{"formula": "H interstitial in amorphous In-Ta-O (In:Ta = 5:1)", "case": "Fermi energy at E_C, chemical potential set by ½H2", "xc": "r2SCAN", "remark": "a learned potential made the glass; not checked against measurements; single trapped electrons weren't searched, and may be lower in hybrids", "site-to-site variation (standard deviation) of ΔH_f for the defect with charge +1 [eV]": 0.21, "formation energy standard deviation across sites (charge -1, -1 state restricted to the hydride) [eV]": 0.32}
{"formula": "wurtzite InN", "sg": "P63mc", "case": "Y on In's site, neutral, 1e20 defects/cm³", "xc": "HSE06 (partly with r2SCAN force constants) + T-matrix and Boltzmann transport", "remark": "the same calculation in r2SCAN missed its lab check", "average inverse relaxation time for phonon-defect scattering at 0.5 THz (mass term only) [ns⁻¹]": 0.00091, "average inverse relaxation time for phonon-defect scattering at 1 THz (mass term only) [ns⁻¹]": 0.015, "average inverse relaxation time for phonon-defect scattering at 1.5 THz (mass term only) [ns⁻¹]": 0.078, "average inverse relaxation time for phonon-defect scattering at 2 THz (mass term only) [ns⁻¹]": 0.28, "average inverse relaxation time for phonon-defect scattering at 3 THz (mass term only) [ns⁻¹]": 3.5, "average inverse relaxation time for phonon-defect scattering at 4 THz (mass term only) [ns⁻¹]": 7.1}
{"formula": "the product complex of the gas-phase silylation Sn(N(CH3)2)4 + SiH4 → Sn(N(CH3)2)3(SiH3) + HN(CH3)2", "case": "singlet", "xc": "r2SCAN-D4//ωB97X-D3(BJ)", "remark": "not checked against measurements", "ΔH(298 K) relative to separated reactants [kJ mol⁻¹]": -53.8}
{"formula": "gas-phase reaction Ta(CH3O)Cl4 + CH3OH → Ta(CH3O)2Cl3 + HCl", "xc": "transition-state theory with Eckart tunneling on PBE0-D3(BJ)//ωB97X-D3(BJ)", "remark": "the same calculation in ωB97M-V missed its lab check on rates; overstated, as the saddle lies below the reactants", "log10 of the high-pressure-limit rate constant (cm³ molecule⁻¹ s⁻¹) at 100 °C": -13.6, "log10 of the high-pressure-limit rate constant (cm³ molecule⁻¹ s⁻¹) at 200 °C": -13.8, "log10 of the high-pressure-limit rate constant (cm³ molecule⁻¹ s⁻¹) at 300 °C": -13.9, "log10 of the high-pressure-limit rate constant (cm³ molecule⁻¹ s⁻¹) at 400 °C": -14.0}